Calculated properties

| Crystal | System | Method | Remark | Result |
|---|---|---|---|---|
| amorphous SiO2 with 4.1 OH per nm² | bis(dimethylamino)dimethylsilane adsorbed, 1.45 nm² cell | transition-state theory on r2SCAN+rVV10 | not checked against measurements; one patch of a glass that a learned potential made; the slab has a lower form | activation energy for molecular desorption from the Arrhenius equation at 250 °C 1.21 eV; log10(A_des / s⁻¹) for molecular desorption at 250 °C 20.2; log10(k_des/s⁻¹) for molecular desorption at 150 °C 5.7; log10(k_des/s⁻¹) for molecular desorption at 250 °C 8.5; log10(k_des/s⁻¹) for molecular desorption at 350 °C 10.3; log10(k_des/s⁻¹) for molecular desorption at 450 °C 11.7 |
| amorphous Al2O3 surface with an OH density of 7.2 nm⁻² | Mo(CO)6 adsorbed on a full inhibitor layer of ethanethiol (bound by EtSH + OH* → C2H5S* + H2O; 4.5 per nm²), less one molecule per cell,, 1.11 nm² cell | transition-state theory on rev-vdW-DF2//r2SCAN+rVV10 | not checked against measurements; one patch of a glass that a learned potential made; the slab has a lower form; with estimated vibrations | activation energy for molecular desorption from the Arrhenius equation at 250 °C 0.45 eV; log10(k_des/s⁻¹) for molecular desorption at 150 °C 11.0; log10(k_des/s⁻¹) for molecular desorption at 250 °C 12.1; log10(k_des/s⁻¹) for molecular desorption at 350 °C 12.8 |
| clean Ru(0001) | bis(2,4-dimethylpentadienyl)ruthenium adsorbed on a full inhibitor layer of bis(dimethylamino)dimethylsilane (bound by SiMe2(NMe2)2 → SiC6H17N2* + ½ H2; 1.9 per nm²), 1.57 nm² cell | transition-state theory on optB88-vdW//r2SCAN+rVV10 | not checked against measurements; with estimated vibrations | activation energy for molecular desorption from the Arrhenius equation at 250 °C 0.83 eV; log10(k_des/s⁻¹) for molecular desorption at 150 °C 9.1; log10(k_des/s⁻¹) for molecular desorption at 250 °C 11.0; log10(k_des/s⁻¹) for molecular desorption at 350 °C 12.2 |
| amorphous Si3N4 with 4.3 NH2 and 4.3 NH per nm² | WF6 adsorbed on a full inhibitor layer of acetic acid (bound by AcOH + NH2* → C2H3O2* + NH3; 4.3 per nm²), less one molecule per cell,, 1.16 nm² cell | transition-state theory on r2SCAN+rVV10 | not checked against measurements; one patch of a glass that a learned potential made; the slab has a lower form; with estimated vibrations | activation energy for molecular desorption from the Arrhenius equation at 400 °C 0.80 eV; log10(A_des / s⁻¹) for molecular desorption at 400 °C 17.2; log10(k_des/s⁻¹) for molecular desorption at 250 °C 9.5; log10(k_des/s⁻¹) for molecular desorption at 400 °C 11.2; log10(k_des/s⁻¹) for molecular desorption at 550 °C 12.3 |